formula  symmetry  case  method  result
Sn$_{2}$Ge$_{4}$SeTe$_{5}$  Pm, #6  -  HSE06  theoretical width of the largest electronic gap close to E$_{F}$ 0.346 eV; theoretical gap between the highest occupied and lowest unoccupied levels 0.346 eV
BaHf$_{2}$O$_{5}$  C2/m, #12  -  r2SCAN+D3(BJ)-ATM  theoretical width of the largest electronic gap close to E$_{F}$ 4.098 eV; theoretical gap between the highest occupied and lowest unoccupied levels 4.098 eV
potassium manganese chloride  I4/mcm, #140  neutral vacant K site, periodic cell with 30 atoms  HSE06  theoretical width of the largest electronic gap close to E$_{F}$ 2.993 eV; theoretical gap between the highest occupied and lowest unoccupied levels 0.252 eV; net spin magnetisation per cell 1 Bohr magnetons; largest local spin magnetic moment μ$_{spin}$ 4.484 Bohr magnetons
MgCdS2  P3m1  Mn substituting for Cd (site 2 of 3), 1 in 9  DD-r2SCANH  theoretical width of the largest electronic gap close to E$_{F}$ 3.511 eV; theoretical gap between the highest occupied and lowest unoccupied levels 3.511 eV; net spin magnetisation per cell 5 Bohr magnetons; largest local spin magnetic moment μ$_{spin}$ 4.499 Bohr magnetons